crystal & space group & case & theory & remark & result \\
\hline
Ag4Pt5 & I4/mmm & - & HSE06 & - & D(E) averaged from about 0.4 eV below to about 0.4 eV above E_F 0.500 states/eV per atom \\
TaMnGe & P-62m & (10-10) face, 22.2 Å thick film & r2SCAN & - & D(E) averaged from about 0.2 eV below to about 0.2 eV above E_F 0.489 states/eV per atom; spin polarization ratio near the Fermi energy 3.26 %; largest single-site spin moment (m_max) 3.909 Bohr magnetons \\
Mn2Ag2AsS6 & C2/m & (1 1 0) face, 10.1 Å thick film & LDA & not the ground state; doubtful: it includes the strain energy of another functional's geometry & specific surface energy 0.52 J/m^2 \\
Sn7GeO8 & P4mm & Pb_Sn defect (site 3 of 5), 1/14 substitution & revTPSS & doubtful: it includes the strain energy of another functional's geometry & substitution energy 0.45 eV \\
Ti3Sb & I4/mcm & (1 0 1) face, 11.6 Å thick film & PBEsol & - & D(E) averaged from about 0.2 eV below to about 0.2 eV above E_F 1.117 states/eV per atom \\
TiMoTaC3 & C2/m & (0 1 0) face, 13.9 Å thick film & r2SCAN & - & work function φ 4.07 eV \\
La3MoO6 & R-3 & - & HSE06 & not the ground state; doubtful: two programs disagree under PBEsol & computed max. energy gap near E_F 2.548 eV \\
MoPt9In2 & P4/mmm & Zn_Pt defect (site 3 of 4), 1/18 substitution & HSE06 & - & D(E) averaged from about 0.4 eV below to about 0.4 eV above E_F 0.403 states/eV per atom \\
Pd5Zn4Al & P4/mmm & (1 1 0) face, 6.6 Å thick film & HSE06 & - & work function φ 4.67 eV \\
tantalum disilicide & P3112 & Nb_Si defect, 1/18 substitution & r2SCAN & - & substitution energy 1.92 eV \\
Sr2Ag2ZrSe4S & Cm & - & HSE06 & - & formation energy referenced to the C2/m phases of Sr2Ag2ZrS5 and Sr2Ag2ZrSe5 3.429 meV atom⁻¹ \\
RuCu2Al6 & P-3m1 & - & optB88-vdW & doubtful: it includes the strain energy of another functional's geometry & ΔH_f -0.28 eV per atom \\